Computed values

With r²SCAN+rVV10, we obtain for TmCuZnS3 (P-1) (remark: 4f moments left out) a magnetization M of 0.00 μB/atom.

With r²SCAN+D4, we obtain for TaBS (R3m) a magnetization M of 0.00 μB/atom.

With r2SCAN, we obtain for HfTi3Ir4GeSb3 (P-42m) a magnetization M of 0.00 μB/atom.

Calculations on SrSb4Se4 (P-3m1) with vdW-DF-cx yield a magnetization M of 0.00 μB/atom.

With r2SCAN, we obtain for Ni8MnY3 (R3m) a magnetization M of 0.45 μB/atom.

Calculations on VTiO4 (Cmmm) with r2SCAN (remark: the magnetic order is undecided) yield a magnetization M of 0.17 μB/atom.

With r2SCAN, we obtain for Ni2CoFe (F-43m) a magnetization M of 1.52 μB/atom.

With r²SCAN+rVV10, we obtain for Sn4AsP3 (R-3) a magnetization M of 0.00 μB/atom.

With r²SCAN+U, we obtain for MgNi3CoO8 (P-1) a magnetization M of 0.08 μB/atom.

With vdW-DF-cx, we obtain for Tc2NbN2 (R-3m) a magnetization M of 0.00 μB/atom.

Calculations on Sn2Sb2Te2Se3 (P-3m1) with r2SCAN yield a magnetization M of 0.00 μB/atom.

With r2SCAN, we obtain for Mo2CuGa2Al3 (P-4m2) a magnetization M of 0.00 μB/atom.

With r2SCAN, we obtain for BiPt2Hf2KSb2 (P3m1) a magnetization M of 0.00 μB/atom.

With r2SCAN, we obtain for Cr3CsS3 (Fmmm) a magnetization M of 0.00 μB/atom.

Calculations on Te2Se4 (P-1) with r²SCAN+rVV10 yield a magnetization M of 0.00 μB/atom.

Calculations on SnIn2ZnN4 (I-4) with r²SCAN+rVV10 yield a magnetization M of 0.00 μB/atom.

With r²SCAN+rVV10, we obtain for Cs2S2O5 (P2_1/m) a magnetization M of 0.00 μB/atom.

Calculations on Pt2GeO6 (Pnnm) with r2SCAN yield a magnetization M of 0.00 μB/atom.

Calculations on PdSr3O4 (Pbam) with r2SCAN yield a magnetization M of 0.00 μB/atom.

Calculations on Tl4MgNb2O8 (P-31m) with HSE06 yield a magnetization M of 0.00 μB/atom.

With r2SCAN, we obtain for Ti6SiC4 (Cmcm) a magnetization M of 0.00 μB/atom.

With HSE06, we obtain for Sn3CsSiB7N7F11 (P1) a magnetization M of 0.00 μB/atom.

With r2SCAN, we obtain for Ir3In3Ge4 (Im-3m) a magnetization M of 0.00 μB/atom.

Calculations on Hf3As2Se9 (P31m) with r²SCAN+D4 yield a magnetization M of 0.00 μB/atom.

Calculations on FeNi2F6 (Pbcn) with r²SCAN+U yield a magnetization M of 0.00 μB/atom.

With r2SCAN, we obtain for lithium azide (Pa-3) a magnetization M of 0.00 μB/atom.

With r²SCAN+rVV10, we obtain for zinc selenide (P4_2/mnm) a magnetization M of 0.00 μB/atom.

Calculations on Ge31Si (R-3m) with r2SCAN yield a magnetization M of 0.00 μB/atom.

With HSE06, we obtain for RhInTeO6 (P4_2nm) a magnetization M of 0.00 μB/atom.

Calculations on Ni2ThSi2 (I4/mmm) with PBEsol yield a magnetization M of 0.00 μB/atom.

Calculations on WYLa2O3N3 (P2_1) with r2SCAN yield a magnetization M of 0.00 μB/atom.

Calculations on fergusonite lutetium niobate (C2/c) with r2SCAN yield a magnetization M of 0.00 μB/atom.